{"formula": "Heusler Co2MnGa", "sg": "Fm-3m", "case": "Nb substituting for Ga, 1 in 8", "xc": "DFT (PBEsol)", "density of states within about 0.4 eV of the Fermi level [states/eV per atom]": 0.608, "spin polarisation near the Fermi level [%]": 59.79, "net spin moment of the cell [μB]": 34.05, "largest spin moment on one atom [μB]": 2.783}
{"formula": "Zr4NiS8", "sg": "C2/m, no. 12", "xc": "BEEF-vdW", "density of states within about 0.4 eV of the Fermi level [states/eV per atom]": 0.358}
{"formula": "Ca2Zn3Ga4Al", "sg": "P-4m2", "xc": "r2SCAN meta-GGA", "lattice constant a [Å]": 4.111, "lattice constant c [Å]": 11.15}
{"formula": "Li2BiSbTe4", "sg": "P2/m", "case": "neutral Sb-on-Te antisite (next to 2 Bi, 3 Li and 1 Sb), 32-atom cell", "xc": "HSE06 hybrid DFT", "calculated widest gap near the Fermi level [eV]": 1.185, "calculated gap between filled and empty levels [eV]": 0.000}
{"formula": "PrCoGe", "sg": "P4/nmm", "xc": "vdW-DF2", "density of states within about 0.4 eV of the Fermi level [states/eV per atom]": 1.722, "spin polarisation near the Fermi level [%]": 50.40, "largest spin moment on one atom [μB]": 2.028}
{"formula": "4H-zinc(II) sulfide", "case": "Ge_S defect (site 1 of 2), 1 in 16", "xc": "r2SCAN meta-GGA", "substitution energy [eV]": 4.5}
{"formula": "ordered Sr0.5Ca0.5Pb2SnTe4", "sg": "I4/mmm, no. 139", "xc": "HSE06 hybrid DFT", "volume [Å³/atom]": 34}
{"formula": "ScPtAgIn", "case": "(110)-oriented film, about 12 Å thick, with Li for the outermost Ag", "xc": "DFT (PBEsol)", "mean distance to the nearest neighbour [Å]": 2.712, "height between the outermost atoms [Å]": 11.89, "distance from a replaced site to the nearest atom of the rest of the film [Å]": 2.723}
{"formula": "Mg2Ga2S2Se3", "sg": "P-3m1, no. 164", "xc": "r²SCAN+rVV10", "hole mass (harmonic mean over directions) [m_e]": 0.562}
{"formula": "GeAsSe", "sg": "C2/m, no. 12", "xc": "PET-OMAD-S+D3(BJ) (machine-learned potential)", "lowest optical phonon at the zone centre (negative if imaginary) [cm⁻¹]": 46.88}
{"formula": "Sb2As2Te3", "sg": "Pm, no. 6", "xc": "rev-vdW-DF2", "volume [Å³/atom]": 29}
{"formula": "Au2CuZrTe4", "sg": "Fmm2, no. 42", "xc": "r2SCAN meta-GGA", "volume [Å³/atom]": 30}
{"formula": "SiS", "sg": "Cmc21", "xc": "DFT-LDA", "density of states within about 0.2 eV of the Fermi level [states/eV per atom]": 0.038}
{"formula": "Ti2NbB4", "sg": "Immm, no. 71", "xc": "HSE06 hybrid DFT", "density of states within about 0.4 eV of the Fermi level [states/eV per atom]": 0.213}
{"formula": "KTlSe2 (101)", "sg": "I4/mcm, no. 140", "case": "13.2 Å film", "xc": "TASK", "ionization energy [eV]": 5.1}
{"formula": "RuAgAuO5", "sg": "Imm2", "xc": "r²SCAN+D3(BJ)", "density [g/cm³]": 6.994, "mean distance to the nearest neighbour [Å]": 1.908, "mean distance from Ag to its 4 nearest neighbours [Å]": 2.354, "mean distance from Au to its 4 nearest neighbours [Å]": 2.027}
{"formula": "NbSi (001)", "sg": "P2_13, no. 198", "case": "10.0 Å film", "xc": "HSE06 hybrid DFT", "remark": "doubtful: it includes the strain energy of another functional's geometry", "surface energy [J/m2]": 2.1}
{"formula": "Nb6MoRu", "sg": "Pm-3", "case": "Ta substituting for Nb, 1 in 24", "xc": "AM05", "density of states within about 0.4 eV of the Fermi level [states/eV per atom]": 0.997}
{"formula": "Sr3In8Sn3", "sg": "C2/m, no. 12", "case": "neutral V_Sn defect (10-fold site), 28-atom cell, from the pure elements", "xc": "HSE06 hybrid DFT", "remark": "doubtful: it includes the strain energy of another functional's geometry", "defect formation energy [eV]": -0.2}
{"formula": "molybdenum(IV) bromide", "sg": "C2/m, no. 12", "case": "neutral V_Br defect (site 1 of 3), 30-atom cell", "xc": "rVV10", "remark": "doubtful: the moment doesn't fit the electron count, so bands are partly filled on this k-mesh", "net spin moment of the cell [μB]": 6.398, "largest spin moment on one atom [μB]": 1.568}
{"formula": "ScFeSi", "sg": "P-62m, no. 189", "xc": "DFT-LDA", "density of states within about 0.4 eV of the Fermi level [states/eV per atom]": 0.703, "largest spin moment on one atom [μB]": 0.000}
{"formula": "LaIrSbO", "sg": "P4/nmm", "case": "(100) surface, 8.4 Å film", "xc": "r2SCAN meta-GGA", "mean distance to the nearest neighbour [Å]": 2.434, "distance between the film's outermost nuclei [Å]": 7.170, "shortest distance between two atoms [Å]": 2.291}
{"formula": "Ti5Mn3In", "sg": "Imm2, no. 44", "xc": "DFT (PBEsol)", "energy of formation [eV/atom]": -0.2}
{"formula": "Sc4ZrN4", "sg": "I4/m, no. 87", "case": "neutral V_Zr defect, 36-atom cell, from the pure elements", "xc": "PET-OMat-S (machine-learned potential)", "defect formation energy [eV]": 2.8}
{"formula": "BaVO2H", "sg": "P4/mmm, no. 123", "case": "neutral Vac_Ba defect, 30-atom cell", "xc": "r2SCAN meta-GGA", "mean outward shift of the defect site's first shell of neighbours [Å]": 0.036, "largest shift of a host atom [Å]": 0.077}
{"formula": "InGa5N5Sb", "sg": "P3m1, no. 156", "case": "neutral V_Ga defect (site 2 of 5), 36-atom cell", "xc": "r2SCAN meta-GGA", "density of states within about 0.4 eV of the Fermi level [states/eV per atom]": 0.107}
{"formula": "CoNi2Sn4 (110)", "sg": "C2/m, no. 12", "case": "11.3 Å film", "xc": "HSE03", "remark": "doubtful: it includes the strain energy of another functional's geometry", "surface energy [J/m2]": 1.2}
{"formula": "MoRu6", "sg": "C2/m, no. 12", "xc": "r2SCAN meta-GGA", "shortest distance between two atoms [Å]": 2.665}
{"formula": "InGa5P2As4", "sg": "Pmm2, no. 25", "xc": "DD-r²SCANH", "calculated widest gap near the Fermi level [eV]": 1.508, "calculated gap between filled and empty levels [eV]": 1.508}
{"formula": "Zr2Ni3Sn2", "sg": "R3m", "case": "neutral Sn vacancy (7-fold site), 28-atom cell", "xc": "r2SCAN meta-GGA", "density of states within about 0.4 eV of the Fermi level [states/eV per atom]": 0.468}
{"formula": "PdTl2Cl6", "sg": "Fm-3m, no. 225", "xc": "r2SCAN meta-GGA", "mean electron mass [m_e]": 0.65}
{"formula": "Sc4Mn4PbSi3", "sg": "I4mm, no. 107", "xc": "MACE-MPA-0 (machine-learned potential)", "volume [Å³/atom]": 17}